First-principles data

a stack of amorphous ZrO2 between TiN(001) electrodes, interface 2
functional: DFT (r2SCAN)
remark: one small model of the interface; the same calculation in HSE06 failed its lab check on electron barriers
hole barrier from the Fermi level to the oxide's VBM: 3.39 eV